Task: estimate the r2SCAN meta-GGA result for Na4SnO4 (sodium orthostannate) (space group P-1).
Answer: magnetic moment 0.00 μB/atom

Q: What does r²SCAN+D4 give for F9UXe (space group P-1)?
A: The magnetic moment is 0.00 μB/atom.

Q: What does DFT (PBE) give for B6Sc2W (space group R-3m)?
A: The magnetic moment is 0.00 μB/atom.

Task: estimate the r²SCAN+rVV10 result for MnS6Ti3 (space group R-3).
Answer: magnetic moment 0.33 μB/atom

Q: What does r2SCAN meta-GGA give for π-yttrium borate?
A: The magnetic moment is 0.00 μB/atom.

Q: What does DFT (PBE) give for YCu5S4 (space group P2/m)?
A: The magnetic moment is 0.00 μB/atom.

Task: estimate the HSE06 hybrid DFT result for magnesium metasilicate post-perovskite.
Answer: magnetic moment 0.00 μB/atom

Q: What does r2SCAN meta-GGA give for Ca3Na4O9Pb2 (space group C2/m)?
A: The magnetic moment is 0.00 μB/atom.

Task: estimate the DFT (PBE) result for KAg2SbSe4 (space group I222).
Answer: magnetic moment 0.00 μB/atom

Q: What does r2SCAN meta-GGA give for Cu2NaS4Sb (space group I-42m)?
A: The magnetic moment is 0.00 μB/atom.

Q: What does r2SCAN meta-GGA give for FeAu (space group P4/mmm)?
A: The magnetic moment is 1.56 μB/atom.

Task: estimate the r2SCAN meta-GGA result for F6Pb2Sn (space group P4/nmm).
Answer: magnetic moment 0.00 μB/atom

Task: estimate the r2SCAN meta-GGA result for LiO6Si2Ti pyroxene.
Answer: magnetic moment 0.10 μB/atom

Q: What does DFT (PBE) give for OsSi3Sm (space group I4mm) (remark: 4f moments left out)?
A: The magnetic moment is 0.00 μB/atom.

Q: What does r²SCAN+U give for CaNi2O5 (space group P-1)?
A: The magnetic moment is 0.00 μB/atom.

Q: What does r2SCAN meta-GGA give for Ga5NiSc (space group P4/mmm)?
A: The magnetic moment is 0.00 μB/atom.

Task: estimate the r²SCAN+rVV10 result for Ag2ZrTe3 (space group C2/m).
Answer: magnetic moment 0.00 μB/atom

Q: What does r²SCAN+U give for Mn4O7 (space group R-3)?
A: The magnetic moment is 0.00 μB/atom.

Q: What does r²SCAN+U give for Ca2VTcO6 (space group P21/c)?
A: The magnetic moment is 0.00 μB/atom.

Q: What does DFT (PBE) give for La4O4SSe (space group P2/m)?
A: The magnetic moment is 0.00 μB/atom.

Q: What does HSE06 hybrid DFT give for Al3FeO6 (space group R3)?
A: The magnetic moment is 0.00 μB/atom.

Q: What does r²SCANh give for Be2MoN4Zn (space group I-42m)?
A: The magnetic moment is 0.00 μB/atom.

Task: estimate the r2SCAN meta-GGA result for Au3KZn2 (space group P6/mmm).
Answer: magnetic moment 0.00 μB/atom

Q: What does r²SCAN+rVV10 give for Sn2Sb2Te5 (space group P-3m1)?
A: The magnetic moment is 0.00 μB/atom.

Q: What does r²SCAN+rVV10 give for AgGaSe4Si (space group Pc)?
A: The magnetic moment is 0.00 μB/atom.

Q: What does r2SCAN meta-GGA give for Gd2Ni2Pb (space group P4/mbm)?
A: The magnetic moment is 2.89 μB/atom.

Q: What does r²SCAN+rVV10 give for ordered CdI0.5Cl0.5 (space group P3m1)?
A: The magnetic moment is 0.00 μB/atom.

Task: estimate the DFT (PBE) result for BBeFO2 (space group Cc).
Answer: magnetic moment 0.00 μB/atom

Task: estimate the r²SCAN+rVV10 result for KH2AsO4 (KDA) (space group Cc).
Answer: magnetic moment 0.00 μB/atom

Task: estimate the DFT (PBE) result for Zr2Si (dizirconium silicide) (space group I4/mcm).
Answer: magnetic moment 0.00 μB/atom

Task: estimate the r²SCANh result for FeO (space group P42/mmc).
Answer: magnetic moment 0.00 μB/atom

Q: What does HSE06 hybrid DFT give for aragonite-type strontium carbonate?
A: The magnetic moment is 0.00 μB/atom.